Calculated properties

compound; case; functional; remark; anisotropic component (A∥ − A_iso)/2 of the ⁹¹Zr hyperfine tensor [MHz]
m-zirconia; Al-Ta pair (AlZr–TaZr), charge -1, spin 1/2, about C1 symmetry, nucleus: Zr with 7 O at 2.06 to 2.34 Å, 3.24 Å from the atom with the most spin; r²SCAN on HSE06 geometries; "hardly checked against measurements for such a metal; the isotropic part lacks core polarization; in a test radical the isotropic part was over 25% off the all-electron value"; 2.46